First-principles data

crystal, space group, functional, result
orthorhombic Ca4Cu3Ag, No. 25, r2SCAN, ε1 at 633 nm -8.9; ε2 at 633 nm 12
triclinic NiNb3(PO4)6, No. 1, r²SCAN+U, μ_Ni 1.16 μ_B
monoclinic Ba8PtGa2, No. 12, r2SCAN, enthalpy of formation -0.33 eV atom⁻¹
triclinic C21H15NS, No. 2, r²SCAN+rVV10 shifted to the HSE06 gap, "E_onset (direct absorption, α = 1/μm) 2.95 eV; computed blueshift of the absorption onset from the bandgap 0.06 eV; E_onset (direct absorption, α = 10/μm) 3.00 eV; α_direct at λ = 589 nm 0.00 per μm; ideal solar conversion efficiency of a 0.5 micron thick PV cell without phonon-assisted absorption 5.0 %"
trigonal BaGa2Ge2, No. 164, r2SCAN, λ_dip (reflectance) 620 nm; reflectivity at the dip 42 %
Ca2RuPt3Ge4, P-4m2, r2SCAN, minimum platinum–germanium bond distance d_min 2.49 Å; minimum ruthenium–germanium bond distance d_min 2.49 Å; minimum calcium–platinum bond distance d_min 3.22 Å
orthorhombic La5BiSb4, No. 71, r²SCAN+rVV10, imaginary dielectric function ε2 (interband only) at 0.5 eV 6.2; imaginary dielectric function ε2 (interband only) at 0.75 eV 12; imaginary dielectric function ε2 (interband only) at 1 eV 11; imaginary dielectric function ε2 (interband only) at 1.25 eV 12; imaginary dielectric function ε2 (interband only) at 1.5 eV 11; imaginary dielectric function ε2 (interband only) at 2 eV 9.2
cubic La3Sc5O12, No. 230, r2SCAN, O 2p PDOS per atom integrated over occupied states 4.9; centre of gravity of the occupied O 2p states with respect to the top of the valence band -1.39 eV
monoclinic ordered Hf0.5Zr1.5S3, No. 12, r2SCAN, imaginary dielectric function ε2 (interband only) at 0.5 eV 5.1; imaginary dielectric function ε2 (interband only) at 0.75 eV 8.2; imaginary dielectric function ε2 (interband only) at 1 eV 17; imaginary dielectric function ε2 (interband only) at 1.25 eV 15; imaginary dielectric function ε2 (interband only) at 1.5 eV 14; imaginary dielectric function ε2 (interband only) at 2 eV 5.5
Li4Ni3Mn3Te2O16, Cm, r²SCAN+U, minimum lithium–oxygen bond distance d_min 1.77 Å; minimum manganese–oxygen bond distance d_min 1.82 Å; minimum tellurium–oxygen bond distance d_min 1.90 Å; minimum nickel–oxygen bond distance d_min 1.96 Å
monoclinic C2H10Cl2N2O, No. 14, r²SCAN + SOC, valence-band spin splitting Δv 0.00 meV; valence-band spin-splitting constant 0.00 eV Å; spin-splitting energy ΔE (CB) 0.00 meV; conduction-band spin-splitting coefficient α 0.00 eV Å
orthorhombic CoRuIr, No. 63, r2SCAN, N(EF) with SOC 1.04 per eV per atom; atomisation energy per atom including spin-orbit effects 5.67 eV atom⁻¹
orthorhombic La4GaSiN, No. 63, r2SCAN, enthalpy of formation -0.85 eV atom⁻¹
orthorhombic monocalcium ferrite, No. 63, r²SCAN+U, total magnetic moment per atom 0.00 μB per atom
VS, P63/mmc, r²SCAN shifted to the HSE06 gap, refractive index in the long-wavelength limit 2.99; optical dielectric constant 8.93; real refractive index (589 nm) 3.30; long-wavelength birefringence 0.228; birefringence at a wavelength of 589 nm 0.318; constringence 6.5
rhombohedral LaPdAgIn, No. 160, r2SCAN, average Bader volume per La atom 23.0 Å^3; average Bader volume per Pd atom 23.7 Å^3; average Bader volume per Ag atom 24.0 Å^3; average Bader volume per In atom 23.4 Å^3